First-principles data

Formula, Space group, Case, Theory, Remark, net magnetization [μB per atom]
tetragonal Ca2FePbO6, No. 87, at the lattice parameters of Sr2FePbO6, PBEsol, -, 0.31
monoclinic LaV2O6, No. 12, ε_biax = -1.5% in the (010) plane, PBEsol, -, 0.11
tetragonal Ti3MoRu3Co, No. 99, -, HSE06, -, 0.29
monoclinic Fe2Pt5Ni3, No. 12, -, PBEsol, -, 0.95
rhombohedral Ba6Ni5O15, No. 155, P = 6 GPa, PBEsol, -, 0.08
cubic Co7Cu, No. 225, at the lattice parameters of Pd7Cu, WC, -, 1.60
BaSrCo4O8, P-3, -3% uniaxial strain along [0001], HSE06, -, 0.00
CoNiGa2, P4/mmm, P4/mmm order with 11% unlike pairs, MVS, doubtful, 0.06
tetragonal MoCo5Si4, No. 123, at the lattice parameters of MoRu5Si4, r2SCAN, -, 0.45
trigonal HfVSn2S8, No. 156, FM spin arrangement, rVV10, -, 0.08
orthorhombic Mo2PtCo5, No. 38, -, r2SCAN, -, 0.53
tetragonal Ti2WFe3, No. 123, -, PBEsol, -, 0.26
tetragonal FePd5Sb, No. 123, -, r2SCAN, -, 0.00
orthorhombic FeSi4O4, No. 65, -, rev-vdW-DF2, -, 0.23
PtFe2Ni5, Cmmm, -, PBEsol, -, 1.11
tetragonal LaNd2SnO, No. 123, ε_biax = -2% in the (001) plane, PBEsol, "doubtful: the cells may be in different spin or electronic states, so their differences needn't come from the stated change", 1.57
cubic ReNiSn, No. 215, -, MS0, -, 0.13
rhombohedral W3VCrN5, No. 160, -, HSE12s, not the ground state, 0.47
orthorhombic Cr2Se2ClI, No. 25, ε_biax = +1% in the (001) plane, LDA+U, -, 1.01
CoS2O7, P-1, -, AM05, -, 0.30
monoclinic Mn3Cd11, No. 12, -, LDA, -, 0.74
Cr3GaC2, P63/mmc, "+1% uniaxial strain along [11-20], other dimensions held", HSE06, -, 1.05
GdY2Ag3In3, Amm2, "+1% biaxial strain in the (001) plane, other dimensions held", r2SCAN, -, 0.80
tetragonal Ti2FeIr2PdAl2, No. 115, -, PBEsol, -, 0.07